1. MnH10C8O12 (P-1): r2SCAN+U+rVV10 shifted to the HSE06 gap refractive index n (λ → ∞) 1.77, optical dielectric constant 3.14, index of refraction n for 589 nm light 1.83, birefringence Δn at long wavelengths 0.468, Δn(589 nm) 0.530, V_d 19
2. LiZnVF6 (P321): r2SCAN+U shifted to the HSE06 gap refractive index n (λ → ∞) 1.53, optical dielectric constant 2.34, index of refraction n for 589 nm light 1.54, birefringence Δn at long wavelengths 0.008, Δn(589 nm) 0.007, V_d 67
3. Cs2PdBi2 (Cmcm): r2SCAN shifted to the HSE06 gap+SOC refractive index n (λ → ∞) 3.26, optical dielectric constant 10.6, index of refraction n for 589 nm light 2.52, birefringence Δn at long wavelengths 0.350, Δn(589 nm) 0.986, threshold energy for direct absorption of 1 per micrometer 1.15 eV
4. TlPdAuCl6 (Cm): r2SCAN+rVV10 shifted to the HSE06 gap refractive index n (λ → ∞) 2.22, optical dielectric constant 4.94, index of refraction n for 589 nm light 1.95, birefringence Δn at long wavelengths 0.523, Δn(589 nm) 0.693, threshold energy for direct absorption of 1 per micrometer 1.37 eV
5. C13H20N2O5 (C2/c): r2SCAN+rVV10 shifted to the HSE06 gap refractive index n (λ → ∞) 1.63, optical dielectric constant 2.66, index of refraction n for 589 nm light 1.65, birefringence Δn at long wavelengths 0.120, Δn(589 nm) 0.129, V_d 40
6. NiSbO4 (Imma): r2SCAN+U shifted to the HSE06 gap refractive index n (λ → ∞) 2.11, optical dielectric constant 4.47, index of refraction n for 589 nm light 2.27, birefringence Δn at long wavelengths 0.229, Δn(589 nm) 0.265, threshold energy for direct absorption of 1 per micrometer 2.66 eV
7. La3CrSe6 (Pnnm): r2SCAN+rVV10 shifted to the HSE06 gap refractive index n (λ → ∞) 3.01, optical dielectric constant 9.05, index of refraction n for 589 nm light 3.42, birefringence Δn at long wavelengths 0.097, Δn(589 nm) 0.068, threshold energy for direct absorption of 1 per micrometer 1.29 eV
8. PbCo2Cl6 (C2/m): r2SCAN+U+rVV10 shifted to the HSE06 gap refractive index n (λ → ∞) 1.86, optical dielectric constant 3.46, index of refraction n for 589 nm light 1.91, birefringence Δn at long wavelengths 0.035, Δn(589 nm) 0.040, V_d 23